First-principles data

| Crystal | Method | Remark | BDE at 0 K [eV] |
|---|---|---|---|
| gas-phase diatomic PdO dissociating to Pd + O | B2GP-PLYP-D3(BJ)//ωB97X-D3(BJ) | not checked against measurements | 2.05 |